PdPtMgGe (space group F-43m) | PET-OMAD-S (machine-learned potential) | elastic stiffness c11 134.8 GPa | elastic stiffness c12 137.1 GPa | elastic stiffness c44 46.22 GPa
GeBiGaTe4 (space group C2/m) | r2SCAN+SOC (remark: doubtful: it includes the strain energy of another functional's geometry) | ΔH_f -0.11 eV/atom